Computed values

[MACE-MPA-0 (machine-learned potential)] LaLuNb₂O₈ (space group #82) (remark: doubtful: the cell and its end members may not have kept one structure): mixing enthalpy with respect to I41/a LaNbO₄ and I41/a LuNbO₄ = 26.07 meV per atom